First-principles data

- Ca4NiO6 [R-3c], (10-11) surface, ending in Ca over O, from the bulk band edges: HSE06 electron affinity (EA) 2.76 eV
- AgInO5S [C2/c, No. 15], (100)-oriented surface, terminated by O over O and AgInOS, from the bulk band edges: HSE06 electron affinity (EA) 3.75 eV
- strontium manganite (SrMnO3) [C222_1, No. 20], (001)-oriented surface, terminated by O over Mn, from the bulk band edges: HSE06 electron affinity (EA) 5.32 eV
- AgSrAsO4 [Cmcm, No. 63], (010)-oriented surface, terminated by half a plane of O over Ag, from the bulk band edges: HSE06 electron affinity (EA) 4.43 eV
- LT-zirconium molybdate, (120)-oriented surface, terminated by O over O, O (out of MoO), half a plane of O, MoO, Mo (out of MoO), Zr and O, from the bulk band edges: r²SCAN electron affinity (EA) 5.51 eV
- Zr2PdAgF11 [C2/m, No. 12], (11-1)-oriented surface, terminated by F over F and Zr, from the bulk band edges: HSE06 electron affinity (EA) 4.68 eV
- ordered Mg0.5Hg0.5S [R3m, No. 160], (11-20)-oriented surface, terminated by MgHgS2 over MgHgS2, from the bulk band edges: r²SCAN electron affinity (EA) 4.82 eV
- Al2MgTe4 [I-4, No. 82], (001)-oriented surface, terminated by half a plane of Al over 2 Te, from the bulk band edges: r²SCAN+rVV10 electron affinity (EA) 4.08 eV
- ZrBa4O6 [R-3c, No. 167], (10-11)-oriented surface, terminated by O over Ba, from the bulk band edges: r²SCAN electron affinity (EA) -0.22 eV
- banalsite (Al4BaNa2Si4O16) [Iba2, No. 45], (100)-oriented surface, terminated by O (out of AlO3) over Si, AlO2 (out of AlO3) and 2 O, from the bulk band edges: HSE06 electron affinity (EA) 2.60 eV
- β-silver gallium oxide, (010)-oriented surface, terminated by O over AgGa, from the bulk band edges: r²SCAN electron affinity (EA) 5.88 eV
- spinel magnesium manganite [I4_1/amd, No. 141], (001)-oriented surface, terminated by half a plane of Mg over Mn2O4, from the bulk band edges: HSE06 electron affinity (EA) 3.19 eV
- Ti2CaSrO6 [Pmc2_1, No. 26], (100)-oriented surface, terminated by SrO over O, from the bulk band edges: HSE06 electron affinity (EA) 0.50 eV
- BaSb2B4O12 [C2/c, No. 15], (10-1)-oriented surface, terminated by half a plane of O over half a plane of O, B, half a plane of O, O, O, half a plane of O and B, from the bulk band edges: r²SCAN electron affinity (EA) 3.82 eV
- Cu3PSe3S [Cm, No. 8], (010)-oriented surface, terminated by half a plane of CuSe over CuPSeS, from the bulk band edges: r²SCAN electron affinity (EA) 4.93 eV
- Cu3VSeS3 [R3m], (10-11) surface, ending in half a plane of Cu over Se, from the bulk band edges: HSE06 electron affinity (EA) 3.01 eV
- Hf3Ba4O10 [I4/mmm, No. 139], (105)-oriented surface, terminated by half a plane of Ba2O over O, from the bulk band edges: r²SCAN electron affinity (EA) 0.18 eV
- SrZnNiF6 [P-31c], (10-10) surface, ending in 4 F over ZnNi, from the bulk band edges: r²SCAN+U electron affinity (EA) 2.36 eV
- VTbO3 [Pnma, No. 62], (100)-oriented surface, terminated by 2 O over Tb, from the bulk band edges: HSE06 (remark: 4f levels left out) electron affinity (EA) 2.56 eV
- ordered SrSe0.5S0.5 [P4/mmm, No. 123], (110)-oriented surface, terminated by Sr2SeS over Sr2SeS, from the bulk band edges: r²SCAN+rVV10 electron affinity (EA) 2.14 eV
- BaAuScTe3 [P21/m], (100) surface, ending in Au over Te, from the bulk band edges: HSE06 electron affinity (EA) 3.66 eV
- SrCaCrF7 [Pnma], (001) surface, ending in Ca over 2 F, from the bulk band edges: HSE06 electron affinity (EA) 0.50 eV
- WMnF6 [R-3, No. 148], (01-12)-oriented surface, terminated by F over 2 F, from the bulk band edges: HSE06 electron affinity (EA) 4.65 eV
- Ba2As2S5 [Pca2_1, No. 29], (100)-oriented surface, terminated by S (out of AsS) over As (out of AsS) and S, from the bulk band edges: r²SCAN+rVV10 electron affinity (EA) 4.03 eV
- PdNiF6 [R-3, No. 148], (0001)-oriented surface, terminated by half a plane of Ni over 3 F, from the bulk band edges: HSE06 electron affinity (EA) 8.01 eV
- Mn2CaP2 [I4/mmm, No. 139], (101)-oriented surface, terminated by P over Mn, from the bulk band edges: r²SCAN electron affinity (EA) 4.48 eV
- Ca2MnO4 [I4/mmm], (100) surface, ending in Ca2MnO4 over Ca2MnO4, from the bulk band edges: HSE06 electron affinity (EA) 3.36 eV
- neodymium formate (Nd(HCO2)3) [R3m, No. 160], (11-20)-oriented surface, terminated by O over H, C and O, from the bulk band edges: HSE06 (remark: 4f levels left out) electron affinity (EA) 1.71 eV
- ordered Ga0.2Al0.8P [Imm2, No. 44], (152)-oriented surface, terminated by GaAl4P5 over GaAl4P5, from the bulk band edges: HSE06 electron affinity (EA) 3.85 eV
- PdBi2Li8O10 [C2/m, No. 12], (010)-oriented surface, terminated by PdBi2Li8O10 over PdBi2Li8O10, from the bulk band edges: HSE06 electron affinity (EA) 3.62 eV
- Sn2AgYSe4 [P2/m, No. 10], (001)-oriented surface, terminated by half a plane of Sn over 2 Se, from the bulk band edges: HSE06 electron affinity (EA) 3.06 eV
- BeGeSb2 [I-42d, No. 122], (001)-oriented surface, terminated by half a plane of Sb over BeGe, from the bulk band edges: HSE06 electron affinity (EA) 4.13 eV